DFT results

An In atom (neighbours O at 2.08, 2.10, 2.11, 2.17, 2.24 and 2.31 Å; nearest metal Ga at 3.09 Å; 4.02 Å from the defect) at an O vacancy (charge +1; the missing O was bonded to 2 In and 1 Ga; nearest metals In at 2.1 Å, In at 2.2 Å, Ga at 3.0 Å, In at 3.2 Å and Ga at 3.5 Å) in amorphous-phase InGaZnO₄ was studied in HSE06 on r²SCAN geometries (remark: a learned potential made the glass; it may ionize in a larger cell; this form is never the stable one in HSE06), where its net s spin on the atom (in its PAW sphere) equals 0.004 electrons, its net p spin on the atom (in its PAW sphere) equals 0.002 electrons and its net d spin on the atom (in its PAW sphere) equals 0.001 electrons.